{"formula": "Al₂CTe", "sg": "R3m", "case": "-2% uniaxial strain along [1-100]", "xc": "DFT-PBEsol", "E_strained − E_unstrained [meV per atom]": 2.927, "uniaxial stress σ (positive in tension) [GPa]": -2.785}
{"formula": "TiPt2Se6", "sg": "P-3m1", "case": "+2.4% biaxial strain in the (0001) plane, other dimensions held", "xc": "PBE+D3(BJ)", "E_strained − E_unstrained [meV per atom]": 13.79, "mean biaxial stress (tension positive) [GPa]": 4.342}
{"formula": "ordered PbS₀.₅Se₀.₅", "sg": "R-3m", "case": "+1.5% shear strain between [1-100] and [0001]", "xc": "RPBE", "E_strained − E_unstrained [meV per atom]": 0.815, "shear stress σs [GPa]": 0.587}
{"formula": "ZnCuCdTe₃", "sg": "Imm2", "case": "+1% uniaxial strain along [010], other dimensions held", "xc": "PET-MAD-S 1.6 (machine-learned potential)", "E_strained − E_unstrained [meV per atom]": 0.623, "uniaxial stress σ (positive in tension) [GPa]": 0.681}
{"formula": "IrTi₇Si₈", "sg": "Pm", "case": "-1% biaxial strain in the (001) plane", "xc": "MACE-MPA-0 (machine-learned potential)", "E_strained − E_unstrained [meV per atom]": 1.951, "mean biaxial stress (tension positive) [GPa]": -2.146}
{"formula": "SiGe2N4", "sg": "P21/m", "case": "+1.5% biaxial strain in the (001) plane, other dimensions held", "xc": "DFT (r2SCAN)", "remark": "doubtful", "E_strained − E_unstrained [meV per atom]": 7.670}
{"formula": "InYN₂", "sg": "P2₁/m", "case": "+1.5% biaxial strain in the (010) plane", "xc": "SevenNet-0+D3(BJ) (machine-learned potential)", "E_strained − E_unstrained [meV per atom]": 5.173, "mean biaxial stress (tension positive) [GPa]": 3.964}
{"formula": "Ni₅Te₈", "sg": "P-3m1", "case": "+0.8% biaxial strain in the (11-20) plane", "xc": "PET-OMat-S (machine-learned potential)", "E_strained − E_unstrained [meV per atom]": 0.853, "mean biaxial stress (tension positive) [GPa]": 0.782}
{"formula": "ordered Ga₀.₅Al₀.₅As₀.₅Sb₀.₅", "sg": "P3m1", "case": "+5.4% shear strain between [1-100] and [0001]", "xc": "PW91", "E_strained − E_unstrained [meV per atom]": 6.308, "shear stress σs [GPa]": 1.384}
{"formula": "NiPtCo₆", "sg": "P-6m2", "case": "-1.6% uniaxial strain along [0001]", "xc": "SevenNet-l3i5 (machine-learned potential)", "E_strained − E_unstrained [meV per atom]": 3.217, "uniaxial stress σ (positive in tension) [GPa]": -5.607}
{"formula": "ordered Ge₀.₅Si₂Sn₀.₅C₂", "sg": "Imm2", "case": "+2% biaxial strain in the (001) plane", "xc": "DFT-PBE", "remark": "doubtful", "E_strained − E_unstrained [meV per atom]": 8.944}
{"formula": "Fe₅Mn₂", "sg": "R-3m", "case": "+4.5% uniaxial strain along [0001]", "xc": "MEAM (force field)", "E_strained − E_unstrained [meV per atom]": 13.46, "uniaxial stress σ (positive in tension) [GPa]": 7.906}
{"formula": "GeSi₂N₄", "sg": "P2₁/m", "case": "-3.6% biaxial strain in the (001) plane, other dimensions held", "xc": "GFN1-xTB (tight binding)", "E_strained − E_unstrained [meV per atom]": 40.97, "mean biaxial stress (tension positive) [GPa]": -16.59}
{"formula": "rhombohedral TiBaO₃", "case": "+1.5% biaxial strain in the (0001) plane", "xc": "PET-OMAD-S (machine-learned potential)", "E_strained − E_unstrained [meV per atom]": 5.297, "mean biaxial stress (tension positive) [GPa]": 4.259}
{"formula": "ordered Cd₀.₂₅Zn₀.₇₅S₀.₇₅Se₀.₂₅", "sg": "P3m1", "case": "+3% biaxial strain in the (0001) plane", "xc": "Stillinger-Weber (force field)", "E_strained − E_unstrained [meV per atom]": 17.29, "mean biaxial stress (tension positive) [GPa]": 4.176}
{"formula": "Al₅In₂As₅Sb₂", "sg": "R3m", "case": "+1% biaxial strain in the (0001) plane", "xc": "DFT-PBE", "E_strained − E_unstrained [meV per atom]": 1.978, "mean biaxial stress (tension positive) [GPa]": 1.165}
{"formula": "rhombohedral Sb", "sg": "R-3m", "case": "-1.5% biaxial strain in the (0001) plane, other dimensions held", "xc": "DFT-PBEsol", "E_strained − E_unstrained [meV per atom]": 5.858, "mean biaxial stress (tension positive) [GPa]": -2.044}
{"formula": "rock-salt LaP", "sg": "Fm-3m", "case": "+2.4% shear strain between [110] and [001]", "xc": "PBE+D3", "E_strained − E_unstrained [meV per atom]": 1.528, "shear stress σs [GPa]": 0.745}
{"formula": "IrRu₃O₈", "sg": "Cmmm", "case": "-1% biaxial strain in the (010) plane", "xc": "GFN1-xTB (tight binding)", "E_strained − E_unstrained [meV per atom]": 2.183, "mean biaxial stress (tension positive) [GPa]": -3.055}
{"formula": "Fe₂NaO₃", "sg": "P-3m1", "case": "+1.5% uniaxial strain along [1-100], other dimensions held", "xc": "MACE-MPA-0 (machine-learned potential)", "remark": "not the ground state", "E_strained − E_unstrained [meV per atom]": 1.612, "uniaxial stress σ (positive in tension) [GPa]": 3.060}
{"formula": "Sn₆Cu₃AuCo₂", "sg": "P312", "case": "+3.6% uniaxial strain along [11-20]", "xc": "DFT-PBEsol", "remark": "doubtful", "E_strained − E_unstrained [meV per atom]": 7.050}
{"formula": "TaLa₂AsO₈", "sg": "Cm", "case": "-3% biaxial strain in the (001) plane, other dimensions held", "xc": "CHGNet 0.3.0 (machine-learned potential)", "E_strained − E_unstrained [meV per atom]": 21.41, "mean biaxial stress (tension positive) [GPa]": -9.097}
{"formula": "Hf2TiSiO8", "sg": "I-4m2", "case": "-1.2% uniaxial strain along [110]", "xc": "AM05", "E_strained − E_unstrained [meV per atom]": 0.863, "uniaxial stress σ (positive in tension) [GPa]": -1.806}
{"formula": "Ga₃ScO₆", "sg": "Cm", "case": "+0.8% biaxial strain in the (001) plane", "xc": "GFN1-xTB (tight binding)", "E_strained − E_unstrained [meV per atom]": 0.980, "mean biaxial stress (tension positive) [GPa]": 1.906}